We ran r2SCAN+D4 on LuCuSe2 (space group #10) and found that its E_form is -1.35 eV per atom.

When MnCo (space group #221) is calculated with r²SCAN, the E_form is 0.00 eV per atom.

When Cd2MnUO6 (space group #146) is calculated with r2SCAN+U, the E_form is -2.31 eV per atom.

We ran r2SCAN+rVV10 on Rb3Lu2Cl9 (space group #164) and found that its E_form is -2.53 eV per atom.

We ran GGA-PBE on Mn2Ni2N (space group I4/mmm) and found that its E_form is -0.18 eV per atom.

We ran r2SCAN+U on MnO(OH) (space group #19) and found that its E_form is -1.66 eV per atom. Experiment gives MnO(OH) (monoclinic, P21/c) a formation enthalpy of -577 kJ/mol, or -1.5 eV/atom (298 K).

We ran r²SCAN on NiZrSe2 (space group #156) and found that its E_form is -1.11 eV per atom.

When CsSn (space group #82) is calculated with r²SCAN, the E_form is -0.35 eV per atom.